Computed values

[r2SCAN+rVV10] bare Si(100), with buckled dimers (p(2×2)), reaction GaMe3 → GaMe2* + Me* (dissociative adsorption), 1.18 nm² cell: change in zero-point energy upon adsorption, before any reaction = 0.01 eV, zero-point correction to the reaction energy (from the separated reactants to the product) = 0.08 eV